Simulation summary

Task: estimate the transition-state theory on HSE06-D3(BJ)//r2SCAN+rVV10 result for the etch step (*Ge)SiHF2 → *GeH + SiF2(g) (SiF2 leaving) on H-terminated Ge(111) (one H per surface Ge atom) (A_cell = 1.25 nm²) (remark: r2SCAN+rVV10 missed its lab check on barriers).
Answer: log10 of the rate constant of crossing the barrier in s⁻¹ (25 °C) -27.6, log10 of the rate constant of crossing the barrier in s⁻¹ (250 °C) -10.1 and log10 of the rate constant of crossing the barrier in s⁻¹ (600 °C) -0.8

Q: What does transition-state theory on r2SCAN+rVV10 give for the reaction Mg-O-H* + TiCl4 → Mg-O-TiCl3* + HCl (next cycle's ligand exchange; following O-H* + MgCp2 → O-Mg(C5H5)* + CpH and then O-Mg(C5H5)* + H2O → O-Mg(OH)* + CpH; the grafted Mg is bonded to two O and one OH of the surface) on α-cristobalite SiO2(101) with a single-silanol density of 4.9 nm⁻² (A_cell = 1.63 nm²) (remark: this method missed its lab check on barriers; other bonds change too; the products lie above the transition state; the reference surface relaxed to a lower form; the starting fragment isn't quite the equation's)?
A: The log10 of the rate constant of crossing the barrier in s⁻¹ (from the adsorbed state, 100 °C) is 3.1, the log10 of the rate constant of crossing the barrier in s⁻¹ (from the adsorbed state, 200 °C) is 5.2, the log10 of the rate constant of crossing the barrier in s⁻¹ (from the adsorbed state, 300 °C) is 6.5 and the log10 of the rate constant of crossing the barrier in s⁻¹ (from the adsorbed state, 400 °C) is 7.4.